r²SCAN gives tetragonal URhGa5 (P4/mmm, tetragonal) (ε = +2.4% along [100], all other strain components zero) a lowest ω_opt(Γ) (< 0 if imaginary) of 94.53 cm-1.
MACE-MPA-0 (machine-learned potential) gives La2FeRhGe4 (Amm2) a lowest ω_opt(Γ) (< 0 if imaginary) of 40.41 cm-1.
PBEsol gives orthorhombic SrPd3B (Imma, orthorhombic) a lowest ω_opt(Γ) (< 0 if imaginary) of 55.62 cm-1.
SevenNet-0 (machine-learned potential) predicts that rhombohedral Cr2ZnC (R-3m, rhombohedral) has a lowest ω_opt(Γ) (< 0 if imaginary) of 95.57 cm-1.
PET-OMat-S (machine-learned potential) predicts that tetragonal CoIr5Si3 (I-4m2, tetragonal) has a lowest ω_opt(Γ) (< 0 if imaginary) of 60.20 cm-1.
EAM (force field) predicts that Co8Ni (I4/mmm) has a lowest ω_opt(Γ) (< 0 if imaginary) of 167.6 cm-1.
PBEsol gives hexagonal Na3LiGa4C4 (P-6m2, hexagonal) a lowest ω_opt(Γ) (< 0 if imaginary) of -120.8 cm-1.
PET-OMat-S (machine-learned potential) predicts that orthorhombic CeFeGe2 (Cmcm, orthorhombic) has a lowest ω_opt(Γ) (< 0 if imaginary) of -33.19 cm-1.
PET-OMAD-S+D3(BJ) (machine-learned potential) gives triclinic C10H10Cl2HgN6O2 (P-1, triclinic) (under 1.5 GPa) a lowest ω_opt(Γ) (< 0 if imaginary) of 24.38 cm-1.
PBEsol gives hexagonal LiZnGe (P6_3/mmc, hexagonal) a lowest ω_opt(Γ) (< 0 if imaginary) of -48.49 cm-1.
r²SCAN predicts that hexagonal NbVFe6 (P-6m2, hexagonal) (remark: doubtful: it relaxed to a cell whose proportions differ from the given one's by over 8%) has a lowest ω_opt(Γ) (< 0 if imaginary) of -86.31 cm-1.
PBEsol gives Zr4InGaC2 (R-3m) a lowest ω_opt(Γ) (< 0 if imaginary) of 60.34 cm-1.
vdW-DF2 predicts that ZnIr2Ge (Fm-3m) has a lowest ω_opt(Γ) (< 0 if imaginary) of 112.6 cm-1.
HSE06 gives Nb2Rh (Fmmm) a lowest ω_opt(Γ) (< 0 if imaginary) of 102.2 cm-1.
Stillinger-Weber (force field) predicts that monoclinic elemental silicon (Si) (C2/m, monoclinic) (biaxially strained by +3.6% in the (010) plane) has a lowest ω_opt(Γ) (< 0 if imaginary) of 123.6 cm-1.
MACE-MPA-0 (machine-learned potential) gives tetragonal Mn5In2Al (I4/mmm, tetragonal) (remark: doubtful: it relaxed to a cell whose proportions differ from the given one's by over 8%) a lowest ω_opt(Γ) (< 0 if imaginary) of 100.3 cm-1.